Co2 Sc1 Zn1 (Fm3̄m, No. 225)
functional: r2SCAN
volume: 13.4 Å³ per atom

Au1 Co3 N1 (Pm3̄m, No. 221)
functional: r2SCAN
net magnetic moment: 1.01 μB per atom